Computed values

compound & space group & system & theory & result \\
\hline
trigonal HfPtVS6 & P312 & - & rev-vdW-DF2 & formation energy -0.98 eV atom⁻¹ \\
Sc3CoIn2 & P4/mmm & - & MACE-MPA-0 (machine-learned potential) & G_H 37.61 GPa; Young's modulus (Voigt–Reuss–Hill average) 96.70 GPa; stiffness matrix element C11 128.1 GPa; stiffness matrix element C12 32.99 GPa; stiffness matrix element C13 65.00 GPa; stiffness matrix element C33 94.69 GPa \\
tetragonal MgSnSe2 & P4/nmm & - & GGA-PBEsol & V/N 23.7 Å³ per atom \\
tetragonal Ag8Pb & I4/mmm & on the lattice of Ag8Ga & GGA-PBEsol & density of states within about 0.2 eV of the Fermi energy 0.228 states/eV per atom \\